DFT results

| Crystal | Case | Functional | Remark | Oxygen-17 quadrupolar coupling C_Q [MHz] | Asymmetry parameter of the nuclear quadrupole interaction |
|---|---|---|---|---|---|
| low-density amorphous InGaZnO₄ (4.75 g/cm³) | O atom (bonded to 2 In, 1 Ga and 1 Zn; 3.61 Å from the defect) at interstitial H (charge -1; as H on metal; nearest metals Ga at 1.7 Å, Zn at 1.8 Å, Ga at 3.1 Å, In at 3.4 Å and In at 3.5 Å) | r2SCAN meta-GGA | such values missed their lab check; a learned potential made the glass; usually not the lowest form at this charge | -1.81 | 0.49 |